Calculated properties

a Si dangling bond (backed by two Si and one Ge) near the interface of SiO2 on Si0.5Ge0.5(001) strained to Si (0.8 Å into the Si0.5Ge0.5 from interface 2, total charge 0, reaction: Si-H + NH3 → Si-NH2 + H2) was studied in HISS (remark: one path at one site in one model; may include a change elsewhere in the stack; not checked against measurements), where its initial state (IS) energy with the noninteracting neutral passivated defect and NH3 gas molecule as the reference equals 0.90 eV, its transition state (TS) energy with the non-interacting neutral passivated defect and NH3 gas molecule as the reference equals 1.92 eV and its final-state energy EFS measured from the neutral passivated site and gas-phase NH3 at infinite separation equals 0.88 eV.